Cu(100) carrying one Cl per two surface atoms in fourfold hollows, c(2×2) ordered, reaction Ru(tmm)(CO)3 → Ru(tmm)(CO)2* + CO* (and then CO leaves to the gas; Ru(tmm)(CO)3 = tricarbonyl(trimethylenemethane)ruthenium), 1.01 nm² cell, gas at 10 Pa by transition-state theory on optB88-vdW//r²SCAN+rVV10 (remark: r2SCAN+rVV10 missed its lab check on sticking probabilities; a higher saddle may lie on the way; an upper limit) => log10 of the net rate per site in s⁻¹, ignoring competing reactions (150 °C) -15.3, log10 of the net rate per site in s⁻¹, ignoring competing reactions (250 °C) -12.4, log10 of the net rate per site in s⁻¹, ignoring competing reactions (350 °C) -10.3, log10 of the net rate per site in s⁻¹, ignoring competing reactions (450 °C) -8.8
amorphous Al2O3 surface with 7.2 OH per nm², after dissociative adsorption Ru(chd)(CO)3 → Ru(chd)(CO)2* + CO, reaction Ru(chd)(CO)2* + H2 → Ru(chd)(CO)(H2)* + CO, 1.11 nm² cell by r²SCAN+rVV10 (remark: one patch of a glass that a learned potential made; the slab has a lower form) => length of the new Ru-H bond in the product 1.77 Å
clean W(110) surface, reaction C5H15N2Si* → CH3* + C4H12N2Si* at a full inhibitor layer of tris(dimethylamino)(methyl)silane (bound by SiMe(NMe2)3 → SiC5H15N2* + C2H6N*; 1.3 per nm²), 1.48 nm² cell by transition-state theory on r²SCAN+rVV10 (remark: this method missed its lab check on layers' densities and losses; a higher saddle may lie on the way; faster ways of decomposing weren't searched; the product can fall back, so it assumes a further step that takes 1 s; the products may lie far above their lowest places; with estimated vibrations) => log10 of the net rate per site in s⁻¹, ignoring competing reactions (150 °C) -13.3, log10 of the net rate per site in s⁻¹, ignoring competing reactions (250 °C) -10.9, log10 of the net rate per site in s⁻¹, ignoring competing reactions (350 °C) -9.2, log10 of the net rate per site in s⁻¹, ignoring competing reactions (450 °C) -8.0
amorphous SiO2 with 4.1×10¹⁴ OH/cm², reaction AlH3(NMe3) → AlH3* + NMe3 (AlH3(NMe3) = trihydrido(trimethylamine)aluminium) at a full inhibitor layer of (dimethylamino)trimethylsilane (bound by SiMe3(NMe2) + H* → SiC3H9* + C2H7N; 2.8 per nm²), less one molecule per cell,, 1.45 nm² cell, gas at 10 Pa by transition-state theory on r²SCAN+rVV10 (remark: not checked against measurements; from a constrained structure, not a true saddle; one patch of a glass that a learned potential made; the products lie above the transition state; the slab has a lower form; with estimated vibrations) => log10 of the net rate per site in s⁻¹, ignoring competing reactions (150 °C) -1.9, log10 of the net rate per site in s⁻¹, ignoring competing reactions (250 °C) -0.8, log10 of the net rate per site in s⁻¹, ignoring competing reactions (350 °C) -0.1
bare Co(0001), reaction Co(CO)3(NO) → Co(CO)3* + NO*, 0.84 nm² cell by RPBE//r²SCAN+rVV10 (remark: r2SCAN+rVV10 missed its lab check on barriers) => activation barrier (from the adsorbed state) 0.41 eV, transition-state energy (relative to the separated reactants) -0.20 eV
clean Ru(0001) surface, tetrakis(dimethylamido)hafnium adsorbed on a full inhibitor layer of phenol (bound by phenol → C6H5O* + ½ H2; 2.5 per nm²), less one molecule per cell,, 1.57 nm² cell, gas at 10 Pa by transition-state theory on optB88-vdW//r²SCAN+rVV10 (remark: not checked against measurements; with estimated vibrations) => log10 of the equilibrium fractional coverage by the intact molecule, ignoring reactions (250 °C) -4.5
amorphous WO3 with 4.1 OH per nm² (a model of tungsten's native oxide), carrying the product of O-H* + Ru(C6H6)(chd) → O-Ru(C6H6)(chd·H)*, reaction Ru(C6H6)(chd·H)* + H2 → Ru(chd·H)(H2)* + C6H6 (with the co-reactant's H-H bond parted), 1.46 nm² cell by rev-vdW-DF2//r²SCAN+rVV10 (remark: not checked against measurements; one patch of a glass that a learned potential made) => reaction energy (from the separated reactants to the separated products) 0.15 eV
amorphous HfO2 with 6.7×10¹⁴ OH/cm², reaction [C6H5O3P]H* + Hf(NMe2)4 → [C6H5O3P]Hf(NMe2)3* + HNMe2 (Hf(NMe2)4 = tetrakis(dimethylamido)hafnium) at a full inhibitor layer of phenylphosphonic acid (bound by PhPO3H2 + OH* → PC6H5O3* + H* + H2O; 3.3 per nm²), less one molecule per cell,, 1.19 nm² cell, gas at 10 Pa by transition-state theory on optB88-vdW//r²SCAN+rVV10 (remark: not checked against measurements; an upper limit; one patch of a glass that a learned potential made; the reference layer relaxed to a lower form; with estimated vibrations) => log10 of the reaction probability per collision (250 °C) 0.0
wurtzite CoO(0001) with 5.7 bridging OH per nm² (a model of cobalt's native oxide), carrying the product of RuCp2 → C10H9Ru* + H* (by C-H scission, and then H2O leaves to the gas, taking the surface's OH with it), reaction Ru(C5H5)(C5H4)* + H2 → RuH(C5H4)* + CpH, 1.40 nm² cell, gas at 10 Pa by transition-state theory on rev-vdW-DF2//r²SCAN+rVV10 (remark: not checked against measurements; the precursor's own reaction is doubtful; this method nearly closes the oxide's gap) => log10 of the net rate per site in s⁻¹, ignoring competing reactions (150 °C) -22.1, log10 of the net rate per site in s⁻¹, ignoring competing reactions (250 °C) -16.4, log10 of the net rate per site in s⁻¹, ignoring competing reactions (350 °C) -12.7, log10 of the net rate per site in s⁻¹, ignoring competing reactions (450 °C) -10.1
TiN(111) capped by 1 ML O in the next-layer N positions, with one in three O bearing H, reaction O-H* + Mo(C6H6)2 → O-Mo(C6H6)(C6H6·H)*, 0.93 nm² cell by optB88-vdW//r²SCAN+rVV10 (remark: r2SCAN+rVV10 missed its lab check on barriers; a lower path may exist; the path was followed in a higher electronic state) => activation barrier (from the adsorbed state) 1.82 eV
disordered RuO2 layer on Ru(0001), with 3.8 OH per nm² (a model of ruthenium's native oxide), reaction Ru(chd)(CO)3 → Ru(chd)(CO)2* + CO (Ru(chd)(CO)3 = tricarbonyl(1,3-cyclohexadiene)ruthenium), 1.57 nm² cell by r²SCAN+rVV10 (remark: this method missed its lab check on barriers; a structure isn't fully relaxed; one patch of a glass that a learned potential made; other bonds change too) => transition-state energy (relative to the separated reactants) -0.40 eV, largest barrier from a minimum on the path itself 1.32 eV
Si0.5Ge0.5(100) with Si-OH and Ge-H on every dimer, zigzagging between the two sides of the row, reaction Ge-H* + Ru(EtCp)2 → Ge-Ru(EtCp)* + EtCpH (Ru(EtCp)2 = bis(ethylcyclopentadienyl)ruthenium), 1.22 nm² cell by optB88-vdW//r²SCAN+rVV10 (remark: not checked against measurements; one random arrangement of the alloy) => reaction energy (from the separated reactants to the adsorbed products) -0.49 eV, reaction energy (from the separated reactants to the separated products) 1.32 eV, desorption energy of the gaseous product 1.80 eV
4H-SiC(0001) slab with every top-layer silicon atom terminated by one hydrogen atom, reaction Si-H* + Hf(OtBu)4 → Si-Hf(OtBu)3* + tBuOH (Hf(OtBu)4 = tetrakis(tert-butoxo)hafnium), 1.56 nm² cell, gas at 10 Pa by transition-state theory on r²SCAN+rVV10 (remark: this method missed its lab check on sticking probabilities; from a constrained structure, not a true saddle; on the hexagonally stacked one of this polytype's two terraces; with estimated vibrations) => Arrhenius activation energy of the reaction from the adsorbed state (250 °C) 2.28 eV, log10 of the prefactor of the reaction from the adsorbed state in s⁻¹ (250 °C) 8.7, log10 of the rate constant of the reaction from the adsorbed state in s⁻¹ (250 °C) -13.2, log10 of the reaction probability per collision (250 °C) -26.4
hydroxylated ZrO2(-111) in the monoclinic phase, with 4.5 bridging OH/nm², tricarbonyl(trimethylenemethane)ruthenium adsorbed on a full inhibitor layer of ethanol (bound by EtOH + OH* → C2H5O* + H2O; 4.5 per nm²), less one molecule per cell,, 1.33 nm² cell by transition-state theory on HSE06-D3(BJ)//r²SCAN+rVV10 (remark: not checked against measurements; with estimated vibrations) => Arrhenius activation energy of molecular desorption (250 °C) 0.87 eV, log10 of the rate constant of molecular desorption in s⁻¹ (150 °C) 7.1, log10 of the rate constant of molecular desorption in s⁻¹ (250 °C) 9.1, log10 of the rate constant of molecular desorption in s⁻¹ (350 °C) 10.4
bare Pt(111), reaction C4H10O3P* → C4H9O3P + H* at a full inhibitor layer of butylphosphonic acid (bound by BuPO3H2 → PC4H10O3* + ½ H2; 4.8 per nm²), 1.67 nm² cell by RPBE//r²SCAN+rVV10 (remark: r2SCAN+rVV10 missed its lab check on layers' densities and losses; the reference surface relaxed to a lower form) => activation barrier 1.16 eV, reaction energy (to the adsorbed products) 0.92 eV
hydroxylated wurtzite ZnO(0001), with 5.6 bridging OH per nm², reaction Ru(EtCp)2 → Ru(EtCp)* + EtCp* (Ru(EtCp)2 = bis(ethylcyclopentadienyl)ruthenium), 1.08 nm² cell by optB88-vdW//r²SCAN+rVV10 (remark: r2SCAN+rVV10 missed its lab check on barriers; crowded by its periodic images; the polar slab has an unscreened field; the saddle covers only part of the step) => activation barrier (from the adsorbed state) 1.54 eV, transition-state energy (relative to the separated reactants) 0.34 eV
distorted cubic TaN(100), bare, reaction MoO2Cl2 → MoO2Cl* + Cl* at a full inhibitor layer of acetic acid (bound by AcOH → C2H3O2* + ½ H2; 5.2 per nm²), 1.54 nm² cell, gas at 10 Pa by transition-state theory on rev-vdW-DF2//r²SCAN+rVV10 (remark: not checked against measurements; no saddle was found; the adsorbed precursor is ionized, so this holds only at about one per cell; the ideal slab's distortion is peculiar to this cell; the product can fall back, so it assumes a further step that takes 1 s; the products lie above the transition state; with estimated vibrations) => log10 of the net rate per site in s⁻¹, ignoring competing reactions (250 °C) -28.9, log10 of the net rate per site in s⁻¹, ignoring competing reactions (400 °C) -25.8, log10 of the net rate per site in s⁻¹, ignoring competing reactions (550 °C) -23.8
amorphous MoO3 with 4.1 OH per nm² (a model of molybdenum's native oxide), reaction Hf(MeCp)2Me2 → C14H19Hf* + H* (by C-H scission; Hf(MeCp)2Me2 = dimethylbis(methylcyclopentadienyl)hafnium), 1.46 nm² cell, gas at 10 Pa by transition-state theory on HSE06-D3(BJ)//r²SCAN+rVV10 (remark: r2SCAN+rVV10 missed its lab check on sticking probabilities; a higher saddle may lie on the way; an unconfirmed saddle; an upper limit; one patch of a glass that a learned potential made; with estimated vibrations) => log10 of the rate constant of the reaction from the adsorbed state in s⁻¹ (250 °C) -1.8
H/Si(110) (1 H on each first-layer Si), MoCl5 adsorbed, 1.25 nm² cell, gas at 10 Pa by transition-state theory on optB88-vdW//r²SCAN+rVV10 (remark: not checked against measurements) => log10 of the equilibrium fractional coverage by the intact molecule, ignoring reactions (250 °C) -7.4